{"formula": "Mn2GeI6", "sg": "C2/m", "xc": "rVV10", "net magnetization [μB per atom]": 1.11}
{"formula": "SrCaFeGeO6", "sg": "F-43m", "xc": "PBEsol+U+SOC", "net magnetization [μB per atom]": 0.49}
{"formula": "ScCrO₄", "sg": "I4₁/amd", "case": "in the ferromagnetic phase", "xc": "HSE", "net magnetization [μB per atom]": 0.17}
{"formula": "CsTiI3", "sg": "P63/mmc", "case": "+2% biaxial strain in the (10-10) plane, other dimensions held", "xc": "r²SCAN", "net magnetization [μB per atom]": 0.40}